Simulation summary

| formula | symmetry | case | method | calculated bandgap energy [eV] |
|---|---|---|---|---|
| InBN2 | P-4m2 | P = 3 GPa | DFT (LDA) | 0.83 |